{"compound": "In₂S₃ analogue of monolayer α-In₂Se₃", "system": "ε_biaxial = -2%, optimised from a polar initial guess, 4-coordinated metal side down and 6-coordinated side up", "method": "r2SCAN meta-GGA", "remark": "not checked against measurements; another form is lower than the polar one", "VB edge position relative to E_vac on the upper side [eV]": -7.309, "conduction band edge Ec relative to the vacuum level on the upper side [eV]": -5.635}
{"compound": "bilayer van der Waals heterostructure of SnS₂ on HfS₂ with parallel AbC BcA stacking", "system": "atomic planes listed from the bottom, A/B/C for anions, layers strained to share one in-plane unit cell", "method": "DFT-LDA", "remark": "not checked against measurements", "VB edge position relative to E_vac on the upper side [eV]": -6.541, "conduction band edge Ec relative to the vacuum level on the upper side [eV]": -5.592}
{"compound": "antiparallel bilayer of GaSe-type AlS on H-MoTe2 in AbA BaaB stacking", "system": "atomic planes listed from the bottom, A/B/C for anions, layers strained to share one in-plane unit cell", "method": "rev-vdW-DF2", "remark": "not checked against measurements", "VB edge position relative to E_vac on the upper side [eV]": -5.087, "conduction band edge Ec relative to the vacuum level on the upper side [eV]": -4.320}
{"compound": "6-layer stack of BN in Ab Bc Ca Ab Bc Ca stacking", "system": "stacking sequence read from the bottom up, capital letters denote anions", "method": "optB86b-vdW", "remark": "not checked against measurements", "VB edge position relative to E_vac on the upper side [eV]": -5.284, "conduction band edge Ec relative to the vacuum level on the upper side [eV]": -1.556}
{"compound": "bilayer PtSe₂ stacked AbC AcB with one layer rotated in plane by 180°", "system": "anion sites in capitals, lowest plane first, at a biaxial strain of -4%", "method": "rev-vdW-DF2", "remark": "not checked against measurements", "VB edge position relative to E_vac on the upper side [eV]": -5.293, "conduction band edge Ec relative to the vacuum level on the upper side [eV]": -4.686}
{"compound": "a 3-layer stack of MoSi2N4 in AbBcBbA BaAcAaB AbBcBbA stacking", "system": "sites lettered from the bottom, anions in capitals", "method": "HSE06 on r2SCAN+rVV10 geometries", "remark": "not checked against measurements", "valence-band maximum (VBM) at Γ vs. vacuum above the slab [eV]": -5.801, "fraction of the VBM probability density in layer 1 from the bottom [%]": 22, "fraction of the VBM probability density in layer 2 from the bottom [%]": 56, "fraction of the VBM probability density in layer 3 from the bottom [%]": 22, "conduction band edge at K with respect to the vacuum level above the slab [eV]": -3.492, "fraction of the CBM state localized on layer 1 from the bottom [%]": 33}
{"compound": "CuInP₂S₆ (monolayer, structure type CuInP₂S₆)", "system": "+1% in-plane biaxial strain, relaxation started from the polar phase, upward polarization", "method": "GGA-PBEsol", "remark": "not checked against measurements", "VB edge position relative to E_vac on the upper side [eV]": -5.882, "conduction band edge Ec relative to the vacuum level on the upper side [eV]": -4.230}
{"compound": "a 5-layer stack of MoS2 in AbA BcB CaC BcB CbC stacking", "system": "sites lettered from the bottom, anions in capitals", "method": "DFT-LDA", "remark": "not checked against measurements", "VB edge position relative to E_vac on the upper side [eV]": -5.383, "conduction band edge Ec relative to the vacuum level on the upper side [eV]": -4.587}